Computed values

C10H8BrN3O2 (#11), -2% equibiaxial strain in (001) / HSE06+D3(BJ) / calculated Eg^dir 3.276 eV